First-principles data

At the DD-PBE0 level, Y2H2Te3Se (Pm, no. 6) shows a theoretical bandgap of 1.58 eV.
At the OFR2 level, NaMgAu2In2 (P-3m1, no. 164) shows a density of states N(E) averaged over approximately EF ± 0.2 eV of 0.283 states/eV per atom.
At the r²SCAN level, Ru2Ni (P-3m1, no. 164) shows a theoretical bandgap of 0.00 eV.
According to GGA-PBEsol, CaZn3SeTeS2 (Pmm2, no. 25) has a ΘD (elastic) of 216.0 K.
According to rVV10, HfZrSnS6 (Cm, no. 8) ((001) in-plane biaxial strain of +1%) has an atomic volume of 23.7 Å3/atom.
At the GGA-PBEsol level, K2NaAg3Sb2 (R-3m, no. 166) (remark: without LO-TO splitting) shows an ω_max(Γ) of 206 cm-1.
At the PBEsol+SOC level, Ce2O2Se (P-3m1, no. 164) shows a density of states N(E) averaged over approximately EF ± 0.2 eV of 2.195 states/eV per atom, a largest local magnetic moment (spin contribution) of 0.812 μB and a largest single-atom μ_orb (magnitude) of 0.670 μB.
According to HSE06, alpha-SnS (Pnma, no. 62) (-2.25% strain along the [010] axis, no transverse cell relaxation) (remark: without LO-TO splitting) has an ω_max(Γ) of 297 cm-1.